{"formula": "monoclinic Ca3BiP", "sg": "P2_1/m", "xc": "r2SCAN + spin-orbit coupling", "valence-band spin splitting Δ_v [meV]": 0.00, "α (VB spin splitting) [eV Å]": 0.00, "spin splitting Δ_CB [meV]": 0.00, "spin-splitting coefficient α for conduction electrons [eV Å]": 0.00}
{"formula": "HgZnGeS4", "sg": "I-4", "xc": "r2SCAN + spin-orbit coupling", "valence-band spin splitting Δ_v [meV]": 33, "spin splitting Δ_CB [meV]": 0.00}
{"formula": "triclinic C16H14O4S", "sg": "P-1", "xc": "r2SCAN + spin-orbit coupling", "valence-band spin splitting Δ_v [meV]": 0.00, "α (VB spin splitting) [eV Å]": 0.00, "spin splitting Δ_CB [meV]": 0.00, "spin-splitting coefficient α for conduction electrons [eV Å]": 0.00}
{"formula": "orthorhombic LiPtRhO4", "sg": "Imma", "xc": "r2SCAN + spin-orbit coupling", "valence-band spin splitting Δ_v [meV]": 0.00, "α (VB spin splitting) [eV Å]": 0.00, "spin splitting Δ_CB [meV]": 0.00, "spin-splitting coefficient α for conduction electrons [eV Å]": 0.00}